| Formula | Symmetry | Case | Method | Result |
|---|---|---|---|---|
| TiMn3Co4 | Im-3m | - | PBEsol | calculated band gap 0.00 eV |
| W₃Si₅C₈ | Cm | neutral W monovacancy (V_{W}) (site 3 of 3), 32-atom simulation cell | r²SCAN | density of states within about 0.4 eV of the Fermi level 0.163 states/eV per atom |